With r²SCAN, we obtain for ZrTaMnFe [F-43m, No. 216] a Fermi-level DOS projected onto Zr 4d orbitals (per eV per Zr atom) of 0.16, a Fermi-level DOS projected onto Ta 5d orbitals (per eV per Ta atom) of 0.24, a Fermi-level DOS projected onto Mn 3d orbitals (per eV per Mn atom) of 0.35 and a Fermi-level DOS projected onto Fe 3d orbitals (per eV per Fe atom) of 0.45. With r2SCAN+rVV10, we obtain for C26H18F8N4O8 [P-1, No. 2] a closest C–C contact distance of 1.36 Å. With r2SCAN+rVV10, we obtain for SbAs3 [R3m, No. 160] a closest As–As contact distance of 2.57 Å and a minimum antimony–arsenic bond distance d_min of 2.68 Å. With r2SCAN+rVV10 shifted to the HSE06 gap, we obtain for EuGe2I6 [C2/m, No. 12] a calculated E_onset − E_g of 0.46 eV, a photon energy at which the direct absorption coefficient reaches 10 μm⁻¹ of 4.78 eV, a direct-transition absorption coefficient α(589 nm) of 0.00 per μm and a maximum theoretical PV efficiency for a 0.5-micrometer-thick absorber (direct absorption only) of 9.7 %. With r2SCAN+U, we obtain for langasite Ba3Fe3TaSi2O14 an EFG V_zz (Ta) of -8.07 ×10²¹ V/m², a Ta-site field-gradient asymmetry parameter of 0.04, an abs(C_Q) for Ta of 619 MHz, a highest-frequency Ta NQR line of 133 MHz, an EFG V_zz (Si) of -2.50 ×10²¹ V/m² and a Si-site field-gradient asymmetry parameter of 0.01. With r²SCAN, we obtain for Ca2FeSbO6 [I4/m, No. 87] an asymptotic Curie temperature of -254 K. With r²SCAN, we obtain for Mg5Pd4Al4 [I4/m, No. 87] a G of 28.5 GPa, an E-modulus of 76.9 GPa, a negative ratio of transverse to axial strain of 0.35, a theoretical density of 4.86 g/cm³, an inverse volume compressibility of 86.3 GPa and a universal anisotropy factor A_U of 5.7. With r²SCAN, we obtain for ZnBeSe2 [P3m1] an electron mass m* in the basal (ab) plane of 0.22 m_e and a m_e*[001] of 0.18 m_e. With r²SCAN, we obtain for Ni3Si [Pmmn, No. 59] an average Bader volume per Ni atom of 10.3 Å3 and an average Bader volume per Si atom of 10.8 Å3. With r²SCAN, we obtain for Sr3Ag4In4 [Immm, No. 71] a colour parameter L* of 81, a redness (a*) of -2, a b* coordinate in CIELAB colour space of 1 and a chroma in the CIE L*a*b* colour space of 2. Calculations on Cu3Si [Pm-3n, No. 223] with r²SCAN yield a free-carrier plasma frequency of 5.22 eV, a root mean square (RMS) electron velocity on the Fermi surface of 5.97 ×10⁵ m/s and a figure of merit ρ_0λ of 12.5 ×10⁻¹⁶ Ω m². With r²SCAN, we obtain for Li4Au2CdAl [P-4m2] a ratio of absorption cross-section to particle volume for a small sphere suspended in water at wavelengths of 400 to 700 nm of 40 μm²/μm³ and a ratio of absorption cross-section to particle volume for a small sphere suspended in water at wavelengths of 700 to 1350 nm of 1.7 μm²/μm³.